First-principles data

With r2SCAN+rVV10, we obtain for La₇C₂Bi₃ (Cmmm, orthorhombic) a bare plasma frequency ωpl of 2.90 eV, a square root of the mean-square Fermi velocity of 3.94 ×10⁵ m/s, a λ × ρ0 of 24.1 ×10⁻¹⁶ Ω m², a ħω_p,min of 1.24 eV, a maximum plasma frequency of 3.46 eV and a product of resistivity and electron mean free path along the most favourable axis of 17.0 ×10⁻¹⁶ Ω m².

Calculations on LaNi2B (P6222) with DFT (r2SCAN) yield a bare plasma frequency ωpl of 2.48 eV, a square root of the mean-square Fermi velocity of 2.63 ×10⁵ m/s, a λ × ρ0 of 22.9 ×10⁻¹⁶ Ω m², a ħω_p,min of 2.34 eV, a maximum plasma frequency of 2.75 eV and a product of resistivity and electron mean free path along the most favourable axis of 18.3 ×10⁻¹⁶ Ω m².